First-principles data

Formula, Space group, System, Method, Remark, Result, experimental value
TiNBr on CdPSe3, -, -, r2SCAN+rVV10, -, interlayer binding energy 11.3 meV Å⁻²; interlayer spacing 3.53 Å; dipole-induced potential step at the interface 0.00883 eV, -
"Ga0.875In0.125Sb/In0.1875Al0.8125As0.6875Sb0.3125, (001) orientation, at the in-plane lattice constant of GaSb", -, -, HSE06 with spin–orbit coupling, -, conduction band offset ΔE_c (positive if lower in the first layer) 0.248 eV; valence band offset ΔE_v (positive if lower in the second layer) 0.615 eV; calculated band gap E_g of the first layer 0.453 eV; calculated band gap E_g of the second layer 1.32 eV, -
film of Ru(10-10) (P6_3/mmc) on BiOCl(001) (P4/nmm), -, -, r2SCAN+rVV10 with HSE06 band edges, this method failed a lab check: a barrier's change between two metals on one substrate, n-type barrier height -0.271 eV; p-type barrier height 3.63 eV, -
monoclinic CdIn3GeN5, P2_1, -, r²SCAN, -, total magnetic moment per atom 0.00 μB per atom, -
ZnTe(110) (F-43m) deposited on InI(010) (Cmcm), -, -, r2SCAN+rVV10, -, work of separation W_sep 0.221 J/m^2; shortest interfacial contact distance 2.74 Å; interfacial dipole shift 0.345 eV, -
RbF(100) (Fm-3m) deposited on Sr2TiO4(001) (I4/mmm), -, -, r2SCAN+rVV10, -, work of separation W_sep 0.922 J/m^2; shortest interfacial contact distance 2.59 Å; interfacial dipole shift -1.25 eV, -
TiAl(101)/CaTiO3(100) (orthorhombic perovskite structure), -, -, r2SCAN+rVV10, this method failed a lab check: a work of adhesion's change between two substrates, "work of separation W_sep 1.89 J/m^2; min(W_sep, 2γ_metal) 1.89 J/m^2; wetting angle θ 94.5 deg", -
Al in contact with CdSe(000-1), -, -, r2SCAN with HSE06 band edges, this method failed a lab check: a barrier's change between two contacts on one III–V crystal; this method failed a lab check: a barrier's change between two nitrides or other such compounds on Si or Ge, n-type barrier height -0.348 eV; p-type barrier height 1.76 eV, "Al on CdSe: Schottky barrier for electrons 0.98 eV (evaporated film, capacitance measurements)"
tetragonal BeGeN2, I-42d, -, r²SCAN, -, crystal density 4.93 g/cm^3; E_compound − E_competing phases 6 meV/atom; cohesive energy (E_coh) 5.05 eV per atom, -
BaMg2Sb2(10-11) (P-3m1) deposited on SrSi6N8(100) (Imm2), -, -, r2SCAN+rVV10, -, work of separation W_sep 1.35 J/m^2; shortest interfacial contact distance 2.03 Å; interfacial dipole shift -1.60 eV, -
LaOF(101) (P4/nmm) on a ThO2(111) (Fm-3m) substrate, -, -, r2SCAN+rVV10 with HSE06 band edges, -, valence band offset ΔE_v (positive if lower in the substrate) -0.131 eV; conduction band offset ΔE_c (positive if lower in the substrate) 0.232 eV, -
Ca2Mg2Hf3ZrO12, P41, (110) surface, r²SCAN, -, surface energy 1.54 J/m^2, -